Computed values

formula	symmetry	case	theory	remark	γ_surf [J/m^2]
BaCuBiAs	P4/nmm	(100) surface, 4.4 Å film	SevenNet-0 (machine-learned potential)	-	0.36
pseudobrookite-type Sc2TiO5 (001) surface	-	15.0 Å film	MACE-MPA-0 (machine-learned potential)	-	1.10
VNiGa (110) surface	I4mm	11.3 Å film	vdW-DF3-opt1	doubtful: it includes the strain energy of another functional's geometry	2.06
HfZrCN (11-20) surface	P3m1	4.8 Å film	r²SCAN+SOC	doubtful: it includes the strain energy of another functional's geometry	2.98
BaSrZnAl	R3m	(11-20) surface, 8.9 Å film	PBEsol	-	0.62
BaPd2SnSb (100) surface	P4/nmm	9.3 Å film	HSE06	doubtful: it includes the strain energy of another functional's geometry	0.75
Ag2HgGeTe4 (100) surface	I-42m	12.7 Å film	r2SCAN	-	0.35
Ga4AlP3As2 (11-20) surface	R3m	7.8 Å film	r²SCAN+SOC	doubtful: it includes the strain energy of another functional's geometry	0.83